First-principles data

compound & case & theory & shortest nonbonded distance from adsorbate Cl to surface O [Å] & largest change in Si-Si bond length on adsorption [Å] & largest change in Si-Cl bond length on adsorption [Å] \\
\hline
Si2Cl6 adsorbed on bare α-quartz SiO2(0001), closed by siloxane bridges & coverage 0.70 per nm², intact & r²SCAN+rVV10 & 3.29 & 0.029 & 0.005 \\